First-principles data

Calculations on CuBe7B2 (space group P4mm) with r²SCAN yield a ρ of 2.99 g cm⁻³, a decomposition energy (negative if stable) of 32 meV per atom, an atomization energy per atom of 4.33 eV per atom and a density of states at the Fermi level of 0.09 per eV per atom.

Calculations on BaCaMgWN4 (space group P-1) with r²SCAN yield a ρ of 5.96 g cm⁻³, a decomposition energy (negative if stable) of 29 meV per atom and an atomization energy per atom of 5.27 eV per atom.

Calculations on HgCdAsBr (space group P2/m) with r²SCAN+rVV10 yield a heavier-carrier mean m* of 0.45 mₑ.

With r²SCAN, we obtain for Li2Hg(11-21) (space group P6222) a work function φ of 3.47 eV.

Calculations on Bi2Mg2Te5 (space group P-3m1) (pair: Bi Mg) with PET-MAD, in a cluster expansion on structures that the potential relaxed and DFT didn't (remark: or higher, for two elements that lie mostly apart) yield a temperature of complete disorder from a cluster expansion fitted to a machine-learned potential of 4000 K.

Calculations on DyInI3Br (space group P21/c) with HSE (remark: 4f levels left out) yield a theoretical Eg^dir of 3.22 eV and a theoretical Eg (with SOC) of 3.14 eV.

With r²SCAN+U+rVV10, we obtain for Cs2MnZrTa2O6F6 (space group C2/m) a volume per atom of 16.7 Å^3/atom.

With r²SCAN, Reuss's bound at 300 K, we obtain for ZnO (space group P42/mnm) a BR (300 K, r2SCAN) of 130.5 GPa. In experiments on ZnO (P63mc), the bulk modulus is 144 GPa.